N at the asymmetric 52.2° grain boundary (3 -4 0)/(2 -11 10) (Σ75) in bcc Mo, lowest arrangement found, 2.69 solute atoms per nm²; RPBE (remark: not checked against measurements); segregation energy from its most stable site in bulk Mo, mean per solute atom (negative if bound) -1.89 eV